## orthorhombic EuLu₂Se₄ [Pnma]
r2SCAN+rVV10 shifted to the HSE06 gap results
n∞: 2.53
high-frequency dielectric constant ε∞: 6.40
index of refraction n for 589 nm light: 2.57
Δn (long-wavelength limit): 0.149
double refraction for 589 nm light: 0.160
direct optical absorption onset E_onset at 1 μm⁻¹: 1.74 eV

## C14H14O2Se [P-1]
r2SCAN+rVV10 results
mean Bader charge on carbon atoms: 0.09 e
mean Bader charge on hydrogen atoms: 0.06 e
mean Bader charge on oxygen atoms: -1.20 e
mean Bader charge on selenium atoms: 0.25 e

## triclinic C₆H₆CeNO₈S [P-1]
r2SCAN+rVV10 results
stiffness coefficient c24: 0.5 GPa
stiffness coefficient c25: 3.3 GPa
stiffness coefficient c26: -3.6 GPa
stiffness coefficient c34: -1.9 GPa
stiffness coefficient c35: 21.7 GPa
stiffness coefficient c36: -1.1 GPa

## Sc2Rh3In2 [R-3m]
r2SCAN meta-GGA results
bulk resistivity times mean free path along the axis where the product is largest: 16.9 ×10⁻¹⁶ Ω m²

## monoclinic PaRb₂Se₄Sr [P2/m]
r2SCAN+rVV10 results
effective mass of electrons: 7.10 m_0

## hexagonal Ru₂Sn₃Ti₃ [P-62m]
r2SCAN meta-GGA results
reflectance (λ = 450 nm): 54 %
reflectance (λ = 550 nm): 58 %
reflectance (λ = 633 nm): 57 %
reflectance (λ = 650 nm): 57 %

## trigonal Ba₂CaH₆ [P-3m1]
r2SCAN meta-GGA results
cell volume per atom: 16 Å³ per atom

## hexagonal HfSiZr [P-62m]
r2SCAN meta-GGA results
DOS(EF): 0.41 per eV per atom